Computed values

| formula | symmetry | method | E_coh (DMC) [eV/atom] |
|---|---|---|---|
| beryllium phosphide | P42/nmc, tetragonal | diffusion Monte Carlo on cohesion (with LDA's fixed nodes) | 3.69 |
| AlPO4 | I-4 | diffusion Monte Carlo on cohesion (with LDA's fixed nodes) | 5.94 |